DFT results

Mg2CuAu4 (space group I4/mmm)
functional: r2SCAN meta-GGA
elastic stiffness constant C11: 130 GPa
elastic stiffness constant C12: 99.8 GPa
elastic stiffness constant C13: 94.0 GPa
elastic stiffness constant C33: 118 GPa
elastic stiffness constant C44: 48.2 GPa
elastic stiffness constant C66: 33.4 GPa

C13H8BrNOS (space group P21)
functional: r²SCAN+rVV10
elastic stiffness constant C44: 4.7 GPa
elastic stiffness constant C55: 11.0 GPa
elastic stiffness constant C66: 2.8 GPa
elastic stiffness constant C15: 0.6 GPa
elastic stiffness constant C25: 0.4 GPa
elastic stiffness constant C35: 2.8 GPa

LaNiPtSn2 (space group P4/nmm)
functional: r2SCAN meta-GGA
real part of the relative permittivity at 633 nm: -4.3
Im(ε) at 633 nm: 15

MgMn4Cr2O12 (space group C2)
functional: r²SCAN+U+rVV10
T_Curie: 52 K
magnetic ordering temperature in the mean-field approximation: 129 K
paramagnetic Curie–Weiss temperature: 128 K
width of the magnon spectrum: 38 meV